Simulation summary

At the DFT-PBEsol level, monoclinic SnGeSiSe6 (P2, #3) ((100) plane strained biaxially by +1.6%, remaining dimensions unchanged) shows a mean distance to the nearest neighbour of 2.364 Å, a shortest distance from Ge to its first shell of neighbours of 2.390 Å and a longest distance from Ge to its first shell of neighbours of 2.436 Å.

At the DFT (LDA) level, SrCaPb2O6 (P4/mmm) (on the lattice of SrCaHf2O6) shows a mean distance to the nearest neighbour of 2.190 Å and a mean distance from the Pb site to its 6 nearest neighbours of 2.024 Å.

According to DFT-PBE, monoclinic Sn2CSiO8 (C2, #5) ((100) plane strained biaxially by +3%, remaining dimensions unchanged) has a mean distance to the nearest neighbour of 1.599 Å, a shortest distance from Sn to its first shell of neighbours of 1.964 Å and a longest distance from Sn to its first shell of neighbours of 2.019 Å.

At the DFT-PBEsol level, alpha-quartz SiO2 (P3221) (+1% biaxial strain in the (0001) plane, other dimensions held) shows a mean distance to the nearest neighbour of 1.621 Å, a shortest distance from Si to its first shell of neighbours of 1.621 Å and a longest distance from Si to its first shell of neighbours of 1.624 Å.

At the DFT-PBEsol level, monoclinic intermetallic Ag3In4Sn (Pm, #6) (+2% [001] uniaxial strain, lateral dimensions fixed) shows a mean distance to the nearest neighbour of 2.864 Å, a shortest distance from In to its first shell of neighbours of 2.785 Å and a longest distance from In to its first shell of neighbours of 3.781 Å.

According to DFT (LDA), rhombohedral Hf2CN (R-3m, #166) (+3% [0001] uniaxial strain, lateral dimensions fixed) has a mean distance to the nearest neighbour of 2.280 Å, a shortest distance from C to its first shell of neighbours of 2.273 Å and a longest distance from C to its first shell of neighbours of 2.273 Å.

According to DFT-PBE, monoclinic intermetallic AuPd3Sn4 (C2/m, #12) (lattice fixed to that of AuCu3Sn4) has a mean distance to the nearest neighbour of 2.667 Å and a mean distance from the Pd site to its 8 nearest neighbours of 2.725 Å.

At the DFT-PBE level, an ultrathin sheet of ScSbSTe2 shows a mean distance to the nearest neighbour of 2.822 Å, a height between the outermost atoms of 6.799 Å, a lattice constant a of 4.109 Å and a mean distance from the Sc site to its 3 nearest neighbours of 2.555 Å.

According to DFT-PBEsol, trigonal ordered GeSe0.5Te0.5 (P3m1, #156) (+1.5% [11-20] uniaxial strain, lateral dimensions fixed) has a mean distance to the nearest neighbour of 2.750 Å, a shortest distance from Te to its first shell of neighbours of 2.813 Å and a longest distance from Te to its first shell of neighbours of 3.114 Å.

According to DFT-PBE, monoclinic In4AlGa3N7P (Pm, #6) ((001) plane strained biaxially by +4.5%, remaining dimensions unchanged) has a mean distance to the nearest neighbour of 2.099 Å, a shortest distance from P to its first shell of neighbours of 2.332 Å and a longest distance from P to its first shell of neighbours of 2.533 Å.

At the rVV10 level, Sn4S2TeSe (Pm) (+2.4% biaxial strain in the (001) plane, other dimensions held) shows a mean distance to the nearest neighbour of 2.755 Å, a shortest distance from S to its first shell of neighbours of 2.673 Å and a longest distance from S to its first shell of neighbours of 2.748 Å.

At the DFT (LDA) level, orthorhombic barium copper oxide (BaCu3O4) (Cmmm, #65) (shear strain of +2.4% between the [100] and [001] directions) shows a mean distance to the nearest neighbour of 2.002 Å, a shortest distance from Cu to its first shell of neighbours of 1.887 Å and a longest distance from Cu to its first shell of neighbours of 1.926 Å.